First-principles data

At the harmonic transition-state theory on rev-vdW-DF2 level, the reaction CCHCHCCHC* → CCHCHC* + CHC* on Si-terminated C54-TiSi2(111) (remark: this method missed its lab check on barriers; the surface itself rearranges) shows a log10 of the rate constant of the forward reaction in s⁻¹ at 200 °C of -6.3, a log10 of the rate constant of the forward reaction in s⁻¹ at 300 °C of -2.8, a log10 of the rate constant of the forward reaction in s⁻¹ at 400 °C of -0.3 and a log10 of the site-normalized backward rate constant in s⁻¹ at unit coverages, 300 °C of 2.8.

According to harmonic transition-state theory on RPBE//rev-vdW-DF2, the reaction Mo(PhEt)2* → Mo(cyclo[C(CHCH3)CHCHCHCHCH])(PhEt)* + H* on Mo(110) precovered with 4.6 CN per nm² (1.75 nm² cell, PhEt: ethylbenzene) (remark: the reactant is unbound in this method, so this means little) has a log10 of the rate constant of the forward reaction in s⁻¹ at 200 °C of 6.5, a log10 of the rate constant of the forward reaction in s⁻¹ at 300 °C of 7.6 and a log10 of the rate constant of the forward reaction in s⁻¹ at 400 °C of 8.4.

At the harmonic transition-state theory on optB88-vdW//rev-vdW-DF2 level, the reaction Rh(acac)(cod)* → Rh(cod)* + acac* on Rh(111) precovered with 1.3 acac per nm² (1.57 nm² cell, acac: acetylacetonate, cod: 1,5-cyclooctadiene) (remark: the same calculation in rev-vdW-DF2 missed its lab check on clean surfaces' barriers; may be too fast, as any rise to the separated fragments isn't counted) shows a log10 of the rate constant of the forward reaction in s⁻¹ at 200 °C of 9.4, a log10 of the rate constant of the forward reaction in s⁻¹ at 300 °C of 10.2, a log10 of the rate constant of the forward reaction in s⁻¹ at 400 °C of 10.7 and a log10(reaction probability per collision from the gas) at 300 °C, site blocking by the layer ignored of 0.0.

At the harmonic transition-state theory on optB88-vdW//rev-vdW-DF2 level, the CH2C(C)C(CH2)CH2 + O → CH2C(C)C(CH)CH2 + OH reaction with all species adsorbed on Ru(10-15) (remark: the same calculation in rev-vdW-DF2 missed its lab check on barriers) shows a 200 °C forward rate constant per site at unit coverages, log10(k/s⁻¹) of -5.0, a 300 °C forward rate constant per site at unit coverages, log10(k/s⁻¹) of -1.9, a 400 °C forward rate constant per site at unit coverages, log10(k/s⁻¹) of 0.3 and a log10 of the site-normalized backward rate constant in s⁻¹ at unit coverages, 300 °C of -0.6.

At the harmonic transition-state theory on optB88-vdW//rev-vdW-DF2 level, the reaction Ir(CH3NC(CH2)NCH3)* → Ir* + CH3NC(CH2)NCH3* on Si-terminated IrSi(011) (axes b < a < c) (remark: the same calculation in rev-vdW-DF2 missed its lab check on barriers) shows a log10 of the rate constant of the forward reaction in s⁻¹ at 200 °C of -0.2, a log10 of the rate constant of the forward reaction in s⁻¹ at 300 °C of 2.2, a log10 of the rate constant of the forward reaction in s⁻¹ at 400 °C of 3.8 and a log10 of the site-normalized backward rate constant in s⁻¹ at unit coverages, 300 °C of 8.9.

At the harmonic transition-state theory on optB88-vdW//rev-vdW-DF2 level, CH3CH2CH* → CH3CH2C* + H* on Ir(211) (remark: the same calculation in rev-vdW-DF2 missed its lab check on barriers) shows a log10 of the rate constant of the forward reaction in s⁻¹ at 200 °C of 10.2, a log10 of the rate constant of the forward reaction in s⁻¹ at 300 °C of 10.7, a log10 of the rate constant of the forward reaction in s⁻¹ at 400 °C of 11.1 and a log10 of the site-normalized backward rate constant in s⁻¹ at unit coverages, 300 °C of 5.7.